binary-encounter-Bethe (BEB) theory on G0W0 levels//ωB97X-D3(BJ) predicts that gaseous SiCl2(OSiH3) (name: dichloro(siloxo)silicon) (remark: this method missed its lab check) has a peak total electron-impact ionization cross section of 15.2 Å².

hybrid DFT (HSE06) gives a Ga substitutional on Mg in magnesia (charge 0, spin 1/2, about Oh symmetry, nucleus: O with 6 Mg at 2.10 to 2.11 Å, 4.71 Å from the atom with the most spin, mean of 24 alike) (remark: this charge is never the stable one) an isotropic ¹⁷O hyperfine coupling a of -5.25 MHz, an axial ¹⁷O hyperfine coupling b (A∥ = a + 2b) of -0.21 MHz, a quadrupole coupling eQVzz/h of ¹⁷O of 0.12 MHz, a net spin on the atom (in its Voronoi cell) of 0.002 electrons, a net s spin on the atom (in its PAW sphere) of 0.001 electrons and a net p spin on the atom (in its PAW sphere) of 0.001 electrons.

r2SCAN+rVV10 predicts that a 4-atom Pd cluster on bare distorted cubic TaN(100) (lowest-energy structure found, unreacted with the surface) (remark: this method missed its lab check; the slab's magnetism may be an artefact; a soft, vacancy-free slab, unlike the real crystal) has a binding energy per atom against isolated adatoms (positive if bound) of 0.50 eV, an energy to detach one atom as an isolated adatom of 0.79 eV, a binding energy per atom against free atoms (positive if bound) of 3.83 eV and an energy to split into adsorbed clusters of 2 and 2 atoms of 1.27 eV.

hybrid DFT (HSE06) predicts that S on N's site next to Ti on Al's site in wurtzite AlN [P63mc] (charge 0, spin 1, about C3v symmetry, nucleus: N with 3 Al at 1.84 to 1.86 Å and 1 Ti at 2.04 Å, 2.04 Å from the atom with the most spin, mean of 3 alike) has a principal ¹⁴N hyperfine value (smallest in size) of -0.11 MHz, a principal ¹⁴N hyperfine value (middle in size) of -2.34 MHz, a principal ¹⁴N hyperfine value (largest in size) of -2.95 MHz and a core-polarization part of the isotropic ¹⁴N hyperfine coupling of -0.11 MHz.

r2SCAN ΔSCF on r2SCAN+rVV10 geometries predicts that a C atom (in C10H14CuO4; bonded to 3 H and C; one of 4 alike) of the adsorbed product of the step Cu(acac)2 → Cu(acac)* + acac* on bare Cu(111) slab (adsorbed at a surface density of 1.14 × 10¹⁴ per cm²) (remark: not checked against measurements; the product may have lower forms; the hole is probably overscreened in this small cell) has a core-level C 1s binding-energy shift (relative to C bonded to 4 H in gaseous CH4, after adding the adsorbate-free surface's work function) of -1.09 eV and a final-state (screening) part of the C 1s shift (relative to C bonded to 4 H in gaseous CH4, after adding the adsorbate-free surface's work function) of -2.59 eV.

r2SCAN+rVV10 gives the band of the symmetric C-H stretch of CH2 bonded to two C (mixed with the C-H stretch of CH bonded to two C and Ir; the higher in wavenumber of 2 such; 2 modes per cell) at the reacting site after the step O-H* + Ir(EtCp)(cod) → O-Ir(cod)* + EtCpH (cod = 1,5-cyclooctadiene) on α-cristobalite SiO2(101) with 4.9 single silanols per nm² (1.6 nm² cell) (remark: the product may have lower forms) a mean length of the stretching bonds of 1.094 Å, a Cartesian force constant between the bond's two atoms (along the bond) of 29.4 eV/Å² and a share of the named motion in the band of 78 %.

PBEsol on r2SCAN+rVV10 geometries predicts that an unsupported 6-cation-layer ZrO₂ (-111) slab cleaved from the monoclinic P21/c phase (2 H₂O adsorbed per face, 2 Al for Zr and 1 O vacancy per 44 Å² cell, dopants in the outermost cation layer) (remark: not checked against measurements; includes a lasting rearrangement of the host; sensitive to the arrangement of H) has a change on doping in the vacuum-level step (face near the dopants minus far face) of -0.70 eV.

r2SCAN+rVV10 predicts that initially bare GaN(10-10), after replacing 2 N by 3 O at 3.0 places per nm² (cell area 0.99 nm²) (remark: from a provisional projection) has a mean ICOHP of the intact back bonds to N before the modification (surface Ga bonded to 2 O of the added atoms) of -5.55 eV and a mean ICOHP of the intact back bonds to N after the modification (surface Ga bonded to 2 O of the added atoms) of -5.39 eV.

r2SCAN+rVV10 gives the removal of one surface atom as RhH(g) on initially bare Rh(111), after adsorbing 24.1 H per nm² (0.75 nm² cell) (remark: not checked against measurements; a rebuilt layer, which a real surface needn't reach; an upper bound; r2SCAN+rVV10's magnetism here may be an artefact) a removal energy (at the easiest site found, with any ligands taken from the surface) of 5.31 eV.

ωB97M-V//ωB97X-D3(BJ) predicts that InH(CH₃)₂ + SiH₄ → InH₂(CH₃) + SiH₃CH₃ (gas-phase ligand exchange) (remark: not checked against measurements) has an activation enthalpy at 298 K (from separated reactants, singlet path) of 124.3 kJ/mol.

DFT (r2SCAN) predicts that C in an interstitial position in cubic scandium(III) oxide [No. 206] (remark: the spin is unsure; a lower state may be missing) has a unpaired electrons (charge -1) of 1 and a unpaired electrons (charge -2) of 0.0.

DFT-PBEsol gives one Rh adatom at the A step of Au(111), the step with a square microfacet (remark: the same calculation in r2SCAN+rVV10 missed its lab check on barriers; the adatom is metastable, as it's lower once it enters or rearranges the surface) a hopping barrier on the upper terrace of 0.162 eV, a hopping barrier along the step's foot of 0.831 eV, a barrier for descending the step by a hop, from its upper edge of 0.790 eV, a Ehrlich-Schwoebel barrier by a hop (descent saddle less terrace saddle) of 0.501 eV, a barrier for descending the step by exchange, from its upper edge of 0.036 eV and a Ehrlich-Schwoebel barrier by exchange (descent saddle less terrace saddle) of -0.253 eV.

hybrid DFT (HSE06) predicts that a Bi-vacancy complex (Bi_Si–Vac_Si) in silicon (charge-state-specific ground-state geometry) (remark: the spin is unsure) has a change in formation energy at a hydrostatic volume change of -1.5% (charge 0) of 7 meV, a change in formation energy at a hydrostatic volume change of +1.5% (charge 0) of -26 meV, a change in formation energy at +2% biaxial strain in the (001) plane in the most favourable orientation (charge 0) of -143 meV, a change in formation energy at -1% strain under uniaxial stress along [110] in the most favourable orientation (charge 0) of -16 meV and a change in formation energy at +1% strain under uniaxial stress along [110] in the most favourable orientation (charge 0) of -41 meV.

r2SCAN on HSE06 geometries gives the Cl-O pair (Cl_O–Oᵢ) in monoclinic zirconium oxide (charge -2, spin 1/2, on the O site with 3 Zr at a mean 2.09 Å, about C1 symmetry, nucleus: Zr with 6 O at 2.11 to 2.28 Å and 1 Cl at 2.48 Å, with the most spin) a net spin on the atom (in its Voronoi cell) of 0.372 electrons.

r2SCAN ΔSCF predicts that a Hf atom (bonded to 6 O at 2.02 to 2.71 Å and 1 N at 2.14 Å; bonded to the added N; 3.0 Å into the orthorhombic Hf0.5Zr0.5O2 from the electrode's outer plane that the polarization points away from) at N on O's site (1.3 Å outside the electrode's outer plane that the polarization points away from) in a stack of orthorhombic Hf0.5Zr0.5O2 between W(001) electrodes with 6.0 more O per nm² (remark: atoms' shifts narrowly missed their lab check; one small model of the interface; the stack has a lower, rebuilt form; the frozen core made Hf's shifts 21% too large in test molecules) has a core-level Hf 4f binding-energy shift (relative to the same atom without the defect) of -0.36 eV.

DFT (r2SCAN) predicts that Na diffusing by the vacancy mechanism in ruthenium monosilicide [No. 221] (Si-substitutional, in a pair with V_Si, rich limits at Δμi = 0 or zero vacancy formation energy, whichever is reached first, without other compounds) (remark: this method missed its lab check; may not be converged with the cell's size; diffusion in real samples may be far faster) has an activation energy of diffusion with equilibrium vacancies (Ru-rich) of 2.76 eV and an activation energy of diffusion with equilibrium vacancies (Si-rich) of 3.03 eV.

LC-ωPBE gives the Ge_2Si≡Ge• defect near the interface of SiO₂ on unstrained Si₀.₂₅Ge₀.₇₅(001) (0.5 Å into the Si0.25Ge0.75 from interface 2, total charge 0, reaction: Ge• + NH3 → Ge-NH2 + H) (remark: one path at one site in one model; the bonds that change differ from those named; the released atom ends up bonded, not free; an end point may not be fully relaxed; not checked against measurements) a reverse barrier of 0.74 eV.

ωB97M-V/SMD//B3LYP-D4 with no outer waters predicts that [Sn(C₆H₄O₇)(H₂O)]2- (solvent: water) (distorted seesaw, singlet, ligand bound by 1 alcohol O and 2 carboxyl O; ligand, in any protonation state: citrate) has a Wiberg bond order from Sn to the ligand's alcohol O of 0.57, a lowest Wiberg bond order from Sn to the ligand's carboxyl O of 0.34, a highest Wiberg bond order from Sn to the ligand's carboxyl O of 0.42 and a Wiberg bond order from Sn to water of 0.16.

r2SCAN+rVV10 predicts that the etch step *NH2 + *NH → *N + NH3(g) (NH3 forming from NH2 and a neighbouring NH; once the site has reacted with 3 HCl) on bare β-Mo2N(001) (1.44 nm² cell) (remark: not checked against measurements; its electronic state is in doubt; r2SCAN+rVV10's magnetism here may be an artefact; the surface is metastable, as it has a lower form) has a desorption energy of the gaseous product of 1.59 eV.

DFT (r2SCAN) gives Sn diffusing by the vacancy mechanism in Nb₄N₃ (niobium nitride) [No. 139] (substituting for Nb, as a complex with a vacant Nb site) (remark: this method missed its lab check) an activation energy of diffusion at a fixed vacancy concentration of 3.04 eV.

DFT (r2SCAN) gives a Ga atom (bonded to 3 O and 1 H; to 4 O without the defect; 1.80 Å from the defect) at an O vacancy holding one H (charge +1; as H on metal; the missing O was bonded to 2 Ga and 1 Zn; nearest metals Ga at 1.9 Å, Ga at 1.9 Å, Zn at 2.3 Å, Zn at 3.6 Å and Zn at 3.7 Å) in amorphous In-Ga-Zn-O (In:Ga:Zn = 1:4:1) (remark: such values missed their lab check; a learned potential made the glass) a quadrupole coupling C_Q of ⁷¹Ga of -27.3 MHz and a field-gradient asymmetry η of 0.84.

hybrid DFT (HSE06) gives the N–vacancy pair (N_Ge–Vac_Ge) in germanium (at the measured lattice, charge 0, spin 1/2, about Cs symmetry, nucleus: N with 3 Ge at 1.94 to 1.95 Å, part of the defect, 4.35 Å from the atom with the most spin) (remark: probably depends on the cell's size; sensitive to the k-mesh) an isotropic ¹⁴N hyperfine coupling a of -0.08 MHz, an axial ¹⁴N hyperfine coupling b (A∥ = a + 2b) of 0.11 MHz, a quadrupole coupling eQVzz/h of ¹⁴N of -4.50 MHz, a field-gradient asymmetry η of 0.00, a net spin on the atom (in its Voronoi cell) of 0.003 electrons and a net p spin on the atom (in its PAW sphere) of 0.001 electrons.

DFT (r2SCAN) predicts that an O atom (bonded to 2 In and 2 Zn; 3.10 Å from the defect) at an O vacancy with one H 2.3 Å away (charge +1; as H on metal; the missing O was bonded to 1 In, 1 Ga and 1 Zn; the metals nearest to the vacant site are In at 2.1 Å, Zn at 2.4 Å, Ga at 3.3 Å, In at 3.5 Å and Zn at 3.7 Å) in InGaZnO₄ (amorphous, low density, 5.24 g/cm³) (remark: not checked against measurements; a learned potential made the glass; includes a lasting rearrangement of the glass; without the cell's charged background, about 0.2 eV higher per unit of positive charge; with the core hole its sign may differ) has an initial-state O 1s binding-energy shift (relative to its element's mean in the defect-free film) of 0.16 eV and an initial-state O 1s binding-energy shift (relative to the same atom without the defect) of -0.08 eV.

HSE06//r2SCAN+rVV10 predicts that the removal of one surface atom as CBr4(g) on diamond(100)-(2×1), with one H on each dimer atom, after replacing 4.0 H per nm² by Br (1.01 nm² cell) (remark: not checked against measurements; an upper bound) has a removal energy (at the easiest site found, with any ligands taken from the surface) of 12.00 eV.